Simulation summary

Formula  Case  Method  Remark  Average carbon–titanium distance for the bonds that attach the adsorbate to the surface [Å]  Average nitrogen–titanium distance for the bonds that attach the adsorbate to the surface [Å]  Mean Q_Bader of a molecule's largest adsorbed fragment [e]  Change in the cell's dipole moment from the uninhibited surface (positive if its positive end points outward) [e Å]
bare TiN(100)  full inhibitor layer of (dimethylamino)dimethyl(3,3,3-trifluoropropyl)silane (bound by SiMe2(C2H4CF3)(NMe2) → SiC7H15NF3* + ½ H2), 1.78 nm² cell, 1.7 molecules per nm²  r2SCAN+rVV10  this layer may not form  2.21  2.44  -0.62  -0.30